DFT results

We ran r²SCAN on TiW4 (C2/m) and found that its enthalpy of formation is -0.06 eV per atom.

We ran r²SCAN on Sr3NiGa2 (Pnma) and found that its enthalpy of formation is -0.31 eV per atom.

When Cs2SrPu3O12 (R-3m) is calculated with r²SCAN, the enthalpy of formation is -2.58 eV per atom.

We ran r²SCAN on LaAu2Zn2 (I4/mmm) and found that its enthalpy of formation is -0.62 eV per atom.